Computed values

Crystal; Space group; Method; Result
RbGa₇; R-3m; r²SCAN+rVV10; "crystal density 5.39 g/cc; formation energy with respect to competing phases -33 meV/atom; cohesive energy per atom 2.91 eV atom⁻¹; electronic density of states at the Fermi level N(EF) 0.22 per eV per atom"
YPS; P2₁/m; r²SCAN+rVV10; calculated bandgap energy 0.00 eV